Simulation summary

Compound; Symmetry; Case; experimental value; Functional; Calculated bandgap energy [eV]
ordered Ge₀.₁₂₅Si₀.₈₇₅; P4̄3m; -; -; GW (G0W0@PBEsol); 0.88
Cs4 S3 Sn1 Te1; Cm; Cm-type order, 50% pairs of dissimilar atoms; -; r2SCAN meta-GGA; 2.33
anatase hafnia; -; -; HfO2 (monoclinic, P21/c): band gap = 5.7 eV; HSE06@PBE; 6.25
ordered In₀.₅Al₀.₅N; Pmc2₁; biaxially strained by +2.4% in the (001) plane; In0.5Al0.5N (alloy, wurtzite, P63mc): optical gap = 2.56 eV (film, sputtered on sapphire, degenerate n-type 10^20-10^21 cm-3, Burstein-Moss shifted); HSE06@PBE; 2.23
Au2 Fe1 S4 Si1; -; isolated sheet; -; GGA-PBEsol; 0.21
zinc orthostannate; Pbam; biaxially strained by +1% in the (001) plane; -; HSE06@PBE; 2.93
Al1 Ga1 In2 O6; Cm; -; -; HSE06@PBE; 2.83
Mo1 S1 Se1; -; isolated sheet; -; HSEsol; 2.26
ordered Hf₀.₅Zr₀.₅S₂; P1̄; C2/m-type order, 33% pairs of dissimilar atoms; -; HSE06 hybrid DFT; 1.58
Mg5 O6 Zn1; C2/m; under uniaxial strain of -2.4% in the [100] direction; -; HSE06@PBE; 5.56
S6 Sn2 V1; P3̄m1; biaxially strained by +1% in the (0001) plane; -; DFT-LDA; 0.00
WRu3; P2/m; on the lattice of WMo3; -; PBE+SOC; 0.00